First-principles data

At the r2SCAN meta-GGA level, Fe5AlSi4 [R-3m] shows a bulk modulus of 264 GPa.

According to r2SCAN meta-GGA, Ag$_{3}$O$_{4}$ [P2$_{1}$/c, No. 14] has a bulk modulus of 80 GPa.

According to r2SCAN meta-GGA, Al$_{2}$MgGeN$_{4}$ [Pmn2$_{1}$, No. 31] has a bulk modulus of 187 GPa.

According to r2SCAN meta-GGA, Zn$_{2}$SrN$_{2}$ [P-3m1, No. 164] has a bulk modulus of 122 GPa.

At the r2SCAN meta-GGA level, FeB-type YPt [Pnma] shows a bulk modulus of 111 GPa.

According to r²SCAN+rVV10, TlGe$_{3}$SbTe$_{5}$ [Cm, No. 8] has a bulk modulus of 29 GPa.

According to r2SCAN meta-GGA, Y2Co3Ru3B4 [P2/m] has a bulk modulus of 211 GPa.

According to DFT (PBEsol), Ag$_{3}$MgBa$_{4}$ [Pmm2, No. 25] has a bulk modulus of 22 GPa.

According to r2SCAN meta-GGA, Pt$_{3}$Nb$_{5}$O [P6$_{3}$/mcm, No. 193] has a bulk modulus of 247 GPa.

At the r2SCAN meta-GGA level, VIn$_{7}$Cu$_{16}$O$_{32}$ [C2, No. 5] shows a bulk modulus of 163 GPa.

At the r2SCAN meta-GGA level, Fe$_{5}$YB$_{2}$ [P4/mmm, No. 123] shows a bulk modulus of 132 GPa.

At the r2SCAN meta-GGA level, CoZr$_{2}$Ge$_{2}$ [C2/m, No. 12] shows a bulk modulus of 147 GPa.